formula & case & method & remark & total cross section for ionization by electron impact at 100 eV [Å²] & total cross section for ionization by electron impact at 200 eV [Å²] & total cross section for ionization by electron impact at 500 eV [Å²] & total cross section for ionization by electron impact at 1000 eV [Å²] \\
\hline
gaseous GeMe2Cl2 & name: dichlorodimethylgermane & binary-encounter-Bethe (BEB) theory on Hartree-Fock orbitals with an ωB97M-V threshold & not checked against measurements & 14.2 & 11.0 & 6.32 & 3.79 \\